| formula | space group | case | functional | result |
|---|---|---|---|---|
| hexagonal Pt₂B | P6₃/mmc | - | AM05 | density of states within about 0.2 eV of the Fermi energy 0.574 states/eV per atom |
| Fe2AlSi | P4/mmm | -1.2% biaxial strain in the (100) plane | hybrid DFT (HSE06) | density of states within about 0.2 eV of the Fermi energy 0.258 states/eV per atom; mean Fermi speed 6.334 10⁵ m/s; ΔE vs. the undeformed cell 5.089 meV per atom; average of the two in-plane principal stresses (tension taken as positive) -6.499 GPa |
| tetragonal NbTiCN | P4/mmm | using the ZrNbCN cell parameters | BEEF-vdW | density of states within about 0.2 eV of the Fermi energy 0.472 states/eV per atom; mean Fermi speed 6.068 10⁵ m/s |
| MnCo | Pmma | +1% biaxial strain in the (001) plane | hybrid DFT (HSE06) | density of states within about 0.2 eV of the Fermi energy 0.441 states/eV per atom; mean Fermi speed 5.650 10⁵ m/s; ΔE vs. the undeformed cell 4.194 meV per atom; average of the two in-plane principal stresses (tension taken as positive) 6.564 GPa |
| hexagonal GaPt₂Sc | P6₃/mmc | - | DFT (r2SCAN) | density of states within about 0.2 eV of the Fermi energy 0.551 states/eV per atom |
| tetragonal AuMnTiHf | P4mm | using the HfTiMnNi cell parameters | r2SCAN+rVV10 | density of states within about 0.2 eV of the Fermi energy 0.695 states/eV per atom; mean Fermi speed 3.777 10⁵ m/s |
| tetragonal SnNiLa | P4/nmm | - | DFT-PBEsol | density of states within about 0.2 eV of the Fermi energy 0.649 states/eV per atom; arithmetic mean of the Voigt and Reuss shear moduli 15.04 GPa; Hill-averaged Young's modulus 42.14 GPa; c11 117.6 GPa; c12 26.06 GPa; c13 65.48 GPa |
| Ca2Tl3Al | Cm | - | DFT (r2SCAN) | density of states within about 0.2 eV of the Fermi energy 0.418 states/eV per atom |